* amorphous SiO2 with 4.1 OH per nm², C atom (in C7H6O; bonded to H and 2 C; one of 5 alike) of reacted benzaldehyde (inserted into a surface Si-O bond), coverage 0.69 per nm²: r²SCAN on r²SCAN+rVV10 geometries (remark: one small patch, and a learned potential made the glass; the surface is metastable, as it has a lower form; other products may be lower) ground-state Bader charge of C 0.04 e, Q$_{Bader}$ of C (final state, incl. core-hole charge) -1.22 e, change in adsorbate Bader electron population from the ground state to the core-hole state (overestimates electron transfer) 0.11, range of initial-state C 1s core-level shifts among like atoms (max − min) 0.13 eV
* Ru(0001), with a full layer of H in fcc hollows, C atom (in C4HF6; bonded to F and 2 C) of reacted hexafluorobutadiene (turned into C4HF6 (with H from the slab, on Ru)), coverage 0.99 per nm²: r²SCAN on r²SCAN+rVV10 geometries (remark: other products may be lower) ground-state Bader charge of C 0.73 e, Q$_{Bader}$ of C (final state, incl. core-hole charge) -0.50 e, change in adsorbate Bader electron population from the ground state to the core-hole state (overestimates electron transfer) 0.56